- titanium [P6/mmm], point defect Rh(Ti) (11-fold site), substituted fraction x = 1/36: r2SCAN+SOC substitution energy E_sub -1.16 eV
- La2BiO2 (lanthanum bismuth oxide) [I4/mmm], point defect Li(Bi), substituted fraction x = 1/5: vdW-DF-cx (remark: doubtful: it includes the strain energy of another functional's geometry) substitution energy E_sub 1.52 eV
- Sc4NS [C2/m], point defect Br(S), substituted fraction x = 1/6: vdW-DF2 (remark: doubtful: it includes the strain energy of another functional's geometry) substitution energy E_sub 2.47 eV
- In2Al3P5 (indium aluminum phosphide) [C2], point defect Ge(In), substituted fraction x = 1/6: r2SCAN+D3(BJ) substitution energy E_sub 1.69 eV
- stannite copper cadmium tin sulphide [I-42m], point defect Ca(Cu), substituted fraction x = 1/8: LDA (remark: doubtful: it includes the strain energy of another functional's geometry) substitution energy E_sub -1.95 eV
- Pb2SSe [Pm], Cl substituting for S (site 2 of 3), 1 in 6: r2SCAN (remark: doubtful: it includes the strain energy of another functional's geometry) substitution energy E_sub -0.21 eV
- thortveitite-type scandium digermanate [C2/m], point defect Bi(Ge), substituted fraction x = 1/6: rev-vdW-DF2 (remark: doubtful: it includes the strain energy of another functional's geometry) substitution energy E_sub 3.50 eV
- Ag2MnSnS4 (silver manganese tin sulfide) [I-4], point defect Sb(Sn), substituted fraction x = 1/4: PBEsol (remark: doubtful) substitution energy E_sub 1.19 eV
- Fr3HCl2 [P-3m1], point defect Cs(Fr) (next to 3 Cl and 3 H), substituted fraction x = 1/12: r2SCAN+D3(BJ) substitution energy E_sub -0.14 eV
- Sc4C2Bi [R-3m], point defect Pb(Bi), substituted fraction x = 1/4: PBEsol substitution energy E_sub 0.14 eV
- tetragonal PbTiO3 [P4mm], Cd substituting for Ti, 1 in 8: SCAN+rVV10 (remark: doubtful: it includes the strain energy of another functional's geometry) substitution energy E_sub 9.54 eV
- BaMg6Zn4 [P-6m2], In substituting for Zn (8-fold site), 1 in 12: HSE06 substitution energy E_sub -0.36 eV
- CuAsO4 [I-4], point defect Zn(Cu), substituted fraction x = 1/4: r2SCAN+D3(BJ)-ATM substitution energy E_sub -0.87 eV
- SnCs2Cl2At2 [I4/mmm], point defect Bi(Sn), substituted fraction x = 1/5: LDA (remark: doubtful) substitution energy E_sub 1.27 eV
- ScInN2 [R3m], O substituting for N (site 2 of 8), 1 in 24: PBEsol substitution energy E_sub -2.77 eV
- IrSn2 [Fm-3m], Sb substituting for Sn, 1 in 16: AM05 (remark: doubtful: it includes the strain energy of another functional's geometry) substitution energy E_sub 0.02 eV
- Y2TeSe [P63/mmc], I substituting for Se, 1 in 8: r2SCAN substitution energy E_sub 2.82 eV
- silicon(IV) oxide [C2/m], point defect Ge(O) (site 8 of 8), substituted fraction x = 1/24: HSE06 substitution energy E_sub 7.59 eV
- Sn2S3Se [P3m1], point defect Te(S) (site 4 of 6), substituted fraction x = 1/18: LDA (remark: doubtful: it includes the strain energy of another functional's geometry) substitution energy E_sub 0.81 eV
- CuPN2 [I-42d], Nb substituting for Cu, 1 in 10: LDA (remark: doubtful: it includes the strain energy of another functional's geometry) substitution energy E_sub 3.39 eV
- Sn2ZrS2Se4 [P3m1], point defect Bi(Sn) (next to 3 S and 3 Se), substituted fraction x = 1/8: rev-vdW-DF2 substitution energy E_sub 0.98 eV
- Sc-Zr-Zn compound Sc4ZrZn [P4/mmm], point defect Au(Zn), substituted fraction x = 1/4: HSE06 substitution energy E_sub -0.81 eV
- V2Se [P4/nmm], I substituting for Se, 1 in 8: rVV10 substitution energy E_sub 1.22 eV
- gallium sesquitelluride [I4_1md], point defect Si(Ga), substituted fraction x = 1/12: AM05 (remark: doubtful: it includes the strain energy of another functional's geometry) substitution energy E_sub 1.42 eV